First-principles data

dehydrated amorphous SiO2 with 1.4 free OH groups per nm² and strained, exposed Si atoms, tricarbonyl(trimethylenemethane)ruthenium adsorbed on a full inhibitor layer of butanethiol (bound by BuSH → C4H9S* + H*; 0.7 per nm²), 1.45 nm² cell | transition-state theory on r²SCAN+rVV10 (remark: not checked against measurements; one patch of a glass that a learned potential made; the slab has a lower form; with estimated vibrations) | Arrhenius activation energy for molecular desorption (250 °C): 0.65 eV | log10 of the pre-exponential factor for molecular desorption in s⁻¹ at 250 °C: 17.6 | log10 of the rate constant for non-dissociative desorption in s⁻¹ at 150 °C: 9.8 | log10 of the rate constant for non-dissociative desorption in s⁻¹ at 250 °C: 11.3 | log10 of the rate constant for non-dissociative desorption in s⁻¹ at 350 °C: 12.3
W(110), with half a layer of O in threefold hollows (2×1), MoCl5 adsorbed, 1.13 nm² cell | transition-state theory on rev-vdW-DF2//r²SCAN+rVV10 (remark: not checked against measurements) | Arrhenius activation energy for molecular desorption (250 °C): 1.76 eV | log10 of the rate constant for non-dissociative desorption in s⁻¹ at 150 °C: -3.7 | log10 of the rate constant for non-dissociative desorption in s⁻¹ at 250 °C: 0.4 | log10 of the rate constant for non-dissociative desorption in s⁻¹ at 350 °C: 3.1 | log10 of the rate constant for non-dissociative desorption in s⁻¹ at 450 °C: 5.0
OH-terminated monoclinic HfO2(-111) (2.3 terminal and 2.3 bridging OH nm⁻²), tricarbonyl(2,3-dimethylbutadiene)ruthenium adsorbed, 1.31 nm² cell | transition-state theory on HSE06-D3(BJ)//r²SCAN+rVV10 (remark: not checked against measurements) | Arrhenius activation energy for molecular desorption (250 °C): 1.01 eV | log10 of the rate constant for non-dissociative desorption in s⁻¹ at 150 °C: 6.8 | log10 of the rate constant for non-dissociative desorption in s⁻¹ at 250 °C: 9.2 | log10 of the rate constant for non-dissociative desorption in s⁻¹ at 350 °C: 10.7 | log10 of the rate constant for non-dissociative desorption in s⁻¹ at 450 °C: 11.8
bare amorphous Al2O3, tetrakis(tert-butoxo)hafnium adsorbed, 1.11 nm² cell | transition-state theory on HSE06-D3(BJ)//r²SCAN+rVV10 (remark: not checked against measurements; crowded by its periodic images; one patch of a glass that a learned potential made) | Arrhenius activation energy for molecular desorption (250 °C): 3.87 eV | log10 of the rate constant for non-dissociative desorption in s⁻¹ at 150 °C: -22.9 | log10 of the rate constant for non-dissociative desorption in s⁻¹ at 250 °C: -14.0 | log10 of the rate constant for non-dissociative desorption in s⁻¹ at 350 °C: -8.0 | log10 of the rate constant for non-dissociative desorption in s⁻¹ at 450 °C: -3.7